DFT-r2SCAN predicts that Mn$_3$Cu$_2$S$_4$ (space group No. 9) has a density ρ of 4.09 g/cm³, a formation energy with respect to competing phases of 19 meV per atom and an E$_{coh}$ per atom of 4.05 eV atom⁻¹.
DFT-r2SCAN gives NbPaO$_5$ (space group No. 62) an E$_{form}$ of -3.38 eV atom⁻¹.
DFT-r2SCAN gives pyrochlore Ti$_2$La$_2$O$_7$ (space group No. 227) (remark: without LO-TO splitting) a top zone-centre optical mode of 716 cm^-1.
r2SCAN+rVV10 predicts that the (20$\bar{1}$) face of HgAg$_2$SiTe$_2$Se$_2$ (space group No. 5) (remark: perhaps lowered by a distortion) has a surface formation energy of 0.39 J m-2.
DD-RSH-CAM with spin-orbit coupling gives TiCdCs$_2$O$_4$ (space group No. 82) a calculated band gap of 6.49 eV.
DFT-r2SCAN predicts that NaF$_2$ (space group No. 139) (remark: the magnetic order is undecided) has a magnetic moment per atom of 0.33 μ_B/atom.
r2SCAN+U gives TiAlB$_2$O$_6$ (space group No. 15) a percentage of the positive CTE contribution offset by negative-Grüneisen modes at room temperature (r2SCAN+U) of 0.00 % and a fully quasiharmonic direction-averaged coefficient of linear thermal expansion at room temperature (r²SCAN+U) of 6.7 ×10⁻⁶ K⁻¹.
DFT-r2SCAN gives GaBaSi$_5$ (space group No. 62) an E$_{form}$ of -0.18 eV atom⁻¹.